DFT results

Formula & Symmetry & Case & Theory & Remark & Result \\
\hline
Ca4Al3GaO10 & Cm & - & r2SCAN meta-GGA & - & mean distance from Ga to its 4 nearest neighbours 1.854 Å; mean distance from Al to its 4 nearest neighbours 1.849 Å \\
Cd4ZnHgS6 & Cm & - & DFT (PBEsol) & - & energy of formation -0.6 eV per atom \\
Ca$_{2}$LaGa$_{6}$(10$\bar{1}$0) surface & P6/mmm & film thickness 6.4 Å & HSE06 hybrid DFT & doubtful: it includes the strain energy of another functional's geometry & surface energy 1.1 J/m² \\
Li$_{4}$Sn$_{2}$S$_{5}$O & Cm & - & MACE-MPA-0+D3(BJ) (machine-learned potential) & - & bulk modulus 40 GPa \\
Y$_{3}$Sb$_{2}$S(11$\bar{2}$0) surface & P$\bar{3}$m1 & film thickness 12.5 Å & r2SCAN meta-GGA & - & density of states within about 0.2 eV of the Fermi level 0.337 states/eV per atom \\
ScZr4N4 & I4/m & (001) surface, 4.5 Å film & DFT (PBEsol) & - & work function 2.6 eV \\
ScAl$_{2}$B$_{3}$N$_{6}$ & Cm & V$_{\mathrm{B}}$[0] defect (site 2 of 3), supercell of 36 atoms & OFR2 & - & net spin moment of the cell 1 μB; largest spin moment on one atom 0.470 μB \\
Fe$_{6}$PtNi$_{2}$(100) surface & C2/m & film thickness 10.5 Å & AM05 & - & density of states within about 0.2 eV of the Fermi level 0.927 states/eV per atom; spin polarisation near the Fermi level -58.29 %; largest spin moment on one atom 3.160 μB \\
WPt$_{2}$ & C2/m & - & r2SCAN meta-GGA & - & volume 15 Å³ per atom \\
Ti$_{3}$FeAl$_{3}$Si$_{2}$ & P31m & Ni$_{\mathrm{Si}}$ defect, 1 of 6 replaced & r2SCAN meta-GGA & - & density of states within about 0.4 eV of the Fermi level 0.589 states/eV per atom \\
Sc$_{4}$Pd$_{5}$Ag(110) surface & P4/mmm & film thickness 9.3 Å & r2SCAN meta-GGA & - & mean distance to the nearest neighbour 2.700 Å; distance between the film's outermost nuclei 7.488 Å; shortest distance between two atoms 2.627 Å \\
CuClI & P$\bar{1}$ & - & DFT (PBEsol) & - & energy of formation -0.4 eV per atom \\